DFT results

Calculations on CaMgNi [Pnma] with r2SCAN meta-GGA yield an absorption of a small sphere in water (400 to 700 nm) of 18 μm²/μm³ and an absorption of a small sphere in water (700 to 1350 nm) of 5.0 μm²/μm³. With r2SCAN meta-GGA, we obtain for Fr3Pt2O4 [Cmcm] an energy above hull of 0.0 meV/atom, a density of 8.93 g/cm³ and a formation energy with spin-orbit coupling of -1.132 eV/atom. With r2SCAN with spin–orbit coupling, we obtain for Tl5InCl6 [C2/m] a valence spin splitting of 0.00 meV, a valence spin splitting coefficient α of 0.00 eV Å, a conduction spin splitting of 0.00 meV and a conduction spin splitting coefficient α of 0.00 eV Å. Calculations on WI6 [P-31m] with r2SCAN+rVV10 yield a formation energy of -0.09 eV per atom. Calculations on MgZr2Ag [P4mm] with r2SCAN meta-GGA yield a bulk modulus of 78 GPa. With r2SCAN meta-GGA, we obtain for CaMg3Pt2 [C2/m] a states at the Fermi level of 0.36 per eV per atom. With r2SCAN+rVV10, we obtain for RbZnSbBr6 [P312] a quadrupole coupling size (Zn) of 0.888 MHz, a highest NQR line (Zn) of 0.266 MHz, a field gradient Vzz (Sb) of -0.29 ×10²¹ V/m², a field gradient's asymmetry (Sb) of 0.00, a quadrupole coupling size (Sb) of 3.77 MHz and a highest NQR line (Sb) of 1.13 MHz. Calculations on Ag3PdF7 [Cm] with r2SCAN shifted to the HSE06 gap yield a refractive index at 589 nm (at 13° from c) of 2.75, a refractive index at 589 nm (along b) of 2.76 and a refractive index at 589 nm (at 41° from a) of 4.67. Calculations on V3GaN [Pm-3m] with r2SCAN meta-GGA yield an interband ε2 (3 eV) of 17 and an interband ε2 (5 eV) of 9.2. Calculations on Ni3AlSi2 [P-3m1] with r2SCAN meta-GGA yield a states at the Fermi level per eV per atom of its element (Ni 3d) of 0.20, a states at the Fermi level per eV per atom of its element (Al 3p) of 0.13 and a states at the Fermi level per eV per atom of its element (Si 3p) of 0.18. With r2SCAN meta-GGA, we obtain for Sc8PTe3S3 [R-3m] a states at the Fermi level per eV per atom of its element (Sc 3d) of 0.61, a states at the Fermi level per eV per atom of its element (P 3p) of 0.025, a states at the Fermi level per eV per atom of its element (Te 5s) of 0.004, a states at the Fermi level per eV per atom of its element (Te 5p) of 0.057 and a states at the Fermi level per eV per atom of its element (S 3p) of 0.028. Calculations on SrAg2TiF8 [P2/m] with r2SCAN meta-GGA yield a gap slope with pressure of -102 meV/GPa, a theoretical gap slope with log volume of 3.80 eV, a theoretical least direct gap slope with log volume of 3.39 eV and a hydrostatic bulk modulus of 37.3 GPa. With r2SCAN meta-GGA, we obtain for Ca2LaYS4 [P2/m] a field gradient Vzz (La) of -1.37 ×10²¹ V/m², a field gradient's asymmetry (La) of 0.69, a quadrupole coupling size (La) of 6.83 MHz, a highest NQR line (La) of 1.39 MHz, a field gradient Vzz (Y) of -0.84 ×10²¹ V/m² and a field gradient's asymmetry (Y) of 0.20. Calculations on TiSnBi [Fddd] with r2SCAN meta-GGA yield a field gradient Vzz (Ti) of -4.17 ×10²¹ V/m², a field gradient's asymmetry (Ti) of 0.46, a quadrupole coupling size (Ti) of 24.9 MHz, a highest NQR line (Ti) of 5.23 MHz, a field gradient Vzz (Sn) of -31.8 ×10²¹ V/m² and a field gradient's asymmetry (Sn) of 0.42. Calculations on NiFeSnO4 [Imma] with HSE06 hybrid DFT yield a sizes of the largest moments within atomic spheres (Fe) of 3.33 μB and a sizes of the largest moments within atomic spheres (Ni) of 1.70 μB. With r2SCAN meta-GGA, we obtain for YPd4Cu3 [P4/mmm] a field gradient Vzz (Y) of -1.24 ×10²¹ V/m², a field gradient's asymmetry (Y) of 0.00, a field gradient Vzz (Pd) of 6.27 ×10²¹ V/m², a field gradient's asymmetry (Pd) of 0.88, a quadrupole coupling size (Pd) of 100 MHz and a highest NQR line (Pd) of 27.0 MHz.